We ran r²SCAN+rVV10 on ZnS (wurtzite), Mg content 8.33% of cation sites (stress-free, single Zn44Mg4S48 special quasirandom structure, collective polarization reversal through the hexagonal-BN-like intermediate) (remark: not checked against measurements) and found that its ferroelectric switching barrier is 323.6 meV per formula unit and its ΔE between final and initial polarization states, E_final − E_initial, with dopants kept on their original sites is 0.0 meV per formula unit. We ran DFT-r2SCAN on vacancy-compensated Li-doped wurtzite Zn0.67Mg0.33O (Li on 4.17% of cation sites, vacancies on 2.08% of O sites) (zero stress, single Zn30Mg16Li2O47 SQS, lowest-energy unconstrained switching path found, 48 f.u. reversed) (remark: not checked against measurements; its saddle is one of uniform reversal) and found that its ferroelectric switching barrier is 45.1 meV per formula unit. We ran HSE06 on r²SCAN+rVV10 geometries on Pca2₁ ZrO2 with 6.25% La on cation sites, compensated by vacancies on 1.56% of O sites (uniform cation-plane-crossing switching path through Pbcm (oxygen crosses), (111) film, ε_biax = -3%, one quasirandom Zr30La2O63 cell) (remark: not checked against measurements) and found that its ferroelectric switching barrier is 132.9 meV per formula unit. We ran r²SCAN+rVV10 on the polar Pca2₁ phase of ZrO2 with 6.25 cat.% La and 3.12 cat.% Mo (σ = 0, Zr29La2MoO64 SQS (one configuration), homogeneous P reversal through P4_2/nmc) (remark: not checked against measurements) and found that its ferroelectric switching barrier is 21.0 meV per formula unit, its ΔE between final and initial polarization states, E_final − E_initial, with dopants kept on their original sites is -11.1 meV per formula unit and its switched charge density along c divided by two (P_s) is 50.2 μC/cm². We ran DFT (LDA) on cation–anion codoped Pca2₁ ZrO2 (Ta on 6.25% of cation sites, N on 3.12% of anion sites) (zero stress, single Zr30Ta2O62N2 SQS, lowest-energy unconstrained switching path found, 32 f.u. reversed) (remark: not checked against measurements) and found that its ferroelectric switching barrier is 38.9 meV per formula unit. When polar orthorhombic (Pca21) Hf0.5Zr0.5O2 with S on 1.56% of the anion sites (stress-free, one quasi-random Hf16Zr16O63S cell, uniform polarization reversal with the polar and spacer layers swapping roles) is calculated with HSE06 on r²SCAN+rVV10 geometries (remark: not checked against measurements; may be too low, as this method's own top may lie elsewhere; another path to the same state is lower), the ferroelectric switching barrier is 44.2 meV per formula unit. We ran r²SCAN+rVV10 on Zr-doped wurtzite Zn0.67Mg0.33O with Zr on 2.08% of cation sites and charge-compensating vacancies on 2.08% of cation sites (stress-free, single Zn30Mg16ZrO48 special quasirandom structure, collective polarization reversal through the hexagonal-BN-like intermediate) (remark: not checked against measurements) and found that its ferroelectric switching barrier is 25.8 meV per formula unit, its ΔE between final and initial polarization states, E_final − E_initial, with dopants kept on their original sites is 2.1 meV per formula unit and its switched charge density along c divided by two (P_s) is 71.4 μC/cm². We ran DFT-PBEsol on calcium- and titanium-codoped wurtzite GaN, with 8.33% and 8.33% of cation sites occupied, respectively ((0001) film under -2% biaxial strain, one quasirandom Ga40Ca4Ti4N48 supercell, lowest of the unconstrained polarization-reversal paths found, 48 f.u. reversed) (remark: not checked against measurements) and found that its ferroelectric switching barrier is 95.0 meV per formula unit. When ferroelectric orthorhombic ZrO2 (space group Pca21) with 3.12% of the anion sites occupied by N and 3.12% by Cl (Zr32O60N2Cl2 cell at zero stress, coherent polarization reversal along the Pbcm pathway, O ions moving across the cation planes) is calculated with HSE06 on r²SCAN+rVV10 geometries (remark: not checked against measurements), the ferroelectric switching barrier is 136.2 meV per formula unit. We ran r²SCAN+rVV10 on polar orthorhombic (Pca21) ZrO2 with Ba on 6.25% of the cation sites and compensating vacancies on 3.12% of the O sites ((001) film at -2% biaxial strain, one quasi-random Zr30Ba2O62 cell, lowest unconstrained path found for polarization reversal in 32 formula units) (remark: not checked against measurements; the path passes a structure below both polar states) and found that its ferroelectric switching barrier is 10.1 meV per formula unit. When polar orthorhombic (Pca21) ZrO2 with In on 6.25% of the cation sites and compensating vacancies on 1.56% of the O sites ((111) film at -2% biaxial strain, one quasi-random Zr30In2O63 cell, uniform polarization reversal through the tetragonal structure) is calculated with DFT-r2SCAN (remark: not checked against measurements), the ferroelectric switching barrier is 23.2 meV per formula unit, the ΔE between final and initial polarization states, E_final − E_initial, with dopants kept on their original sites is 6.6 meV per formula unit and the switched charge density along c divided by two (P_s) is 50.4 μC/cm². When polar orthorhombic (Pca21) HfO2 with La on 6.25% of the cation sites, compensating vacancies on 1.56% of the O sites and uncompensated vacancies on 1.56% of the O sites (stress-free, one quasi-random Hf30La2O62 cell, uniform polarization reversal with oxygen crossing the cation planes, through Pbcm) is calculated with DFT-r2SCAN (remark: not checked against measurements; an electronic state is unsure; a structure wasn't relaxed in its final electronic state; sensitive to the k-mesh or electronic state), the ferroelectric switching barrier is 145.9 meV per formula unit and the ΔE between final and initial polarization states, E_final − E_initial, with dopants kept on their original sites is -0.3 meV per formula unit. We ran r²SCAN+rVV10 on As-doped wurtzite AlN (2.08% anion substitution) (σ = 0, Al48N47As cell, uniform +P → layered hexagonal → −P switching) (remark: not checked against measurements) and found that its ferroelectric switching barrier is 249.8 meV per formula unit, its ΔE between final and initial polarization states, E_final − E_initial, with dopants kept on their original sites is 0.0 meV per formula unit and its switched charge density along c divided by two (P_s) is 133.1 μC/cm². When polar orthorhombic (Pca21) ZrO2 with La on 6.25% of the cation sites and F on 3.12% of the anion sites (stress-free, one quasi-random Zr30La2O62F2 cell, lowest unconstrained path found for polarization reversal in 32 formula units) is calculated with r²SCAN+rVV10 (remark: not checked against measurements; its saddle is one of uniform reversal), the ferroelectric switching barrier is 35.6 meV per formula unit. When Pca2₁ HfO2 with 6.25% Nd on cation sites, compensated by vacancies on 1.56% of O sites ((001) film under -2% biaxial strain, one quasirandom Hf30Nd2O63 supercell, lowest of the unconstrained polarization-reversal paths found, 32 f.u. reversed) is calculated with DFT-PBEsol (remark: not checked against measurements), the ferroelectric switching barrier is 27.7 meV per formula unit. We ran DFT (LDA) on calcium- and titanium-codoped wurtzite AlN, with 16.7% and 16.7% of cation sites occupied, respectively (film orientation (0001), biaxial strain -3%, one Al32Ca8Ti8N48 SQS, switching path: uniform, via layered hexagonal) (remark: not checked against measurements) and found that its ferroelectric switching barrier is 511.1 meV per formula unit, its ΔE between final and initial polarization states, E_final − E_initial, with dopants kept on their original sites is -6.2 meV per formula unit and its switched charge density along c divided by two (P_s) is 135.7 μC/cm². When GaN (wurtzite), Cr content 16.7% of cation sites (stress-free, single Ga40Cr8N48 special quasirandom structure, collective polarization reversal through the hexagonal-BN-like intermediate) is calculated with HSE06 on r²SCAN+rVV10 geometries (remark: not checked against measurements), the ferroelectric switching barrier is 327.1 meV per formula unit. When Pca2₁ HfO2 with 12.5% Pr on cation sites, compensated by vacancies on 3.12% of O sites (zero stress, single Hf28Pr4O62 SQS, homogeneous polarization switching via Pbcm, O ions crossing the cation planes) is calculated with r²SCAN+rVV10 (remark: not checked against measurements; the polar phase is strongly distorted; includes an atom's hop to another site), the ferroelectric switching barrier is 186.4 meV per formula unit, the ΔE between final and initial polarization states, E_final − E_initial, with dopants kept on their original sites is 25.0 meV per formula unit and the switched charge density along c divided by two (P_s) is 74.6 μC/cm². When Zr-doped wurtzite Zn0.67Mg0.33O with Zr on 4.17% of cation sites and charge-compensating vacancies on 4.17% of cation sites (stress-free, single Zn28Mg16Zr2O48 special quasirandom structure, collective polarization reversal through the hexagonal-BN-like intermediate) is calculated with DFT-r2SCAN (remark: not checked against measurements), the ferroelectric switching barrier is 23.6 meV per formula unit, the ΔE between final and initial polarization states, E_final − E_initial, with dopants kept on their original sites is -2.7 meV per formula unit and the switched charge density along c divided by two (P_s) is 66.1 μC/cm². We ran DFT-PBEsol on polar orthorhombic (Pca21) HfO2 with Ba on 6.25% of the cation sites and Mo on 6.25% of the cation sites (stress-free, one quasi-random Hf28Ba2Mo2O64 cell, lowest unconstrained path found for polarization reversal in 32 formula units) (remark: not checked against measurements; the saddle is unconfirmed) and found that its ferroelectric switching barrier is 6.7 meV per formula unit. When cation–anion codoped Pca2₁ ZrO2 (Y on 3.12% of cation sites, H on 1.56% of anion sites) (zero stress, single Zr31YO63H SQS, lowest-energy unconstrained switching path found, 32 f.u. reversed) is calculated with r²SCAN+rVV10 (remark: not checked against measurements; its saddle is one of uniform reversal), the ferroelectric switching barrier is 38.4 meV per formula unit. When polar orthorhombic (Pca21) Hf0.25Zr0.75O2 with Sr on 3.12% of the cation sites and compensating vacancies on 1.56% of the O sites (stress-free, one quasi-random Zr24Hf7SrO63 cell, uniform polarization reversal with oxygen crossing the cation planes, through Pbcm) is calculated with DFT-PBEsol (remark: not checked against measurements), the ferroelectric switching barrier is 139.1 meV per formula unit, the ΔE between final and initial polarization states, E_final − E_initial, with dopants kept on their original sites is 0.2 meV per formula unit and the switched charge density along c divided by two (P_s) is 64.7 μC/cm². We ran DFT-PBEsol on cation–anion codoped Pca2₁ ZrO2 (Sc on 3.12% of cation sites, H on 1.56% of anion sites) (zero stress, single Zr31ScO63H SQS, homogeneous polarization switching via Pbcm, O ions crossing the cation planes) (remark: not checked against measurements) and found that its ferroelectric switching barrier is 131.1 meV per formula unit, its ΔE between final and initial polarization states, E_final − E_initial, with dopants kept on their original sites is 0.0 meV per formula unit and its switched charge density along c divided by two (P_s) is 65.7 μC/cm². When polar orthorhombic (Pca21) Hf0.5Zr0.5O2 with Ti on 12.5% of the cation sites ((001) film at 0% biaxial strain, one quasi-random Hf14Zr14Ti4O64 cell, lowest unconstrained path found for polarization reversal in 32 formula units) is calculated with DFT (LDA) (remark: not checked against measurements), the ferroelectric switching barrier is 38.4 meV per formula unit. We ran HSE06 on r²SCAN+rVV10 geometries on Pca2₁ Hf0.5Zr0.5O2 with 6.25% Ho on cation sites, compensated by vacancies on 1.56% of O sites (zero stress, single Hf15Zr15Ho2O63 SQS, homogeneous polarization switching via Pbcm, O ions crossing the cation planes) (remark: not checked against measurements) and found that its ferroelectric switching barrier is 176.1 meV per formula unit. When zinc- and titanium-codoped wurtzite AlN, with 8.33% and 8.33% of cation sites occupied, respectively (film orientation (0001), biaxial strain -3%, one Al40Zn4Ti4N48 SQS, switching path: uniform, via layered hexagonal) is calculated with r²SCAN+rVV10 (remark: not checked against measurements), the ferroelectric switching barrier is 598.3 meV per formula unit, the ΔE between final and initial polarization states, E_final − E_initial, with dopants kept on their original sites is 4.5 meV per formula unit and the switched charge density along c divided by two (P_s) is 146.0 μC/cm². When sodium- and aluminum-codoped wurtzite ZnO, with 4.17% and 4.17% of cation sites occupied, respectively (stress-free, single Zn44Na2Al2O48 special quasirandom structure, collective polarization reversal through the hexagonal-BN-like intermediate) is calculated with DFT-r2SCAN (remark: not checked against measurements), the ferroelectric switching barrier is 107.3 meV per formula unit, the ΔE between final and initial polarization states, E_final − E_initial, with dopants kept on their original sites is 1.4 meV per formula unit and the switched charge density along c divided by two (P_s) is 84.6 μC/cm². When Pca2₁ HfO2 with 6.25% Gd on cation sites, compensated by vacancies on 1.56% of O sites ((111) film, +2% biaxial strain, Hf30Gd2O63 SQS cell, homogeneous polarization switching via the tetragonal phase) is calculated with DFT-PBEsol (remark: not checked against measurements; the tetragonal structure is no minimum here, so the path may pass by others), the ferroelectric switching barrier is 50.3 meV per formula unit, the ΔE between final and initial polarization states, E_final − E_initial, with dopants kept on their original sites is 16.2 meV per formula unit and the switched charge density along c divided by two (P_s) is 44.1 μC/cm². When orthorhombic Pca2₁ Hf0.5Zr0.5O2 ((011) film under 0% biaxial strain, one quasirandom Hf16Zr16O64 supercell, lowest of the unconstrained polarization-reversal paths found, 32 f.u. reversed) is calculated with DFT-PBEsol (remark: not checked against measurements), the ferroelectric switching barrier is 56.0 meV per formula unit. We ran HSE06 on r²SCAN+rVV10 geometries on Pca2₁ HfO2 with 6.25% Y on cation sites, compensated by vacancies on 1.56% of O sites (uniform cation-plane-crossing switching path through Pbcm (oxygen crosses), (111) film, ε_biax = +2%, one quasirandom Hf30Y2O63 cell) (remark: not checked against measurements) and found that its ferroelectric switching barrier is 202.0 meV per formula unit. We ran DFT-PBEsol on polar o-Hf0.5Zr0.5O2 with 6.25% of the cations replaced by Sn ((001) film under +2% biaxial strain, one quasirandom Hf15Zr15Sn2O64 supercell, lowest of the unconstrained polarization-reversal paths found, 32 f.u. reversed) (remark: not checked against measurements; the path passes a structure below both polar states; its saddle is one of uniform reversal) and found that its ferroelectric switching barrier is 9.5 meV per formula unit. When cation–anion codoped Pca2₁ Hf0.5Zr0.5O2 (Al on 6.25% of cation sites, H on 3.12% of anion sites) (zero stress, single Hf15Zr15Al2O62H2 SQS, lowest-energy unconstrained switching path found, 32 f.u. reversed) is calculated with HSE06 on r²SCAN+rVV10 geometries (remark: not checked against measurements), the ferroelectric switching barrier is 39.4 meV per formula unit.